LDA run on Pd2Pt2Si3Ge in #6 finished: E_f = -0.63 eV per atom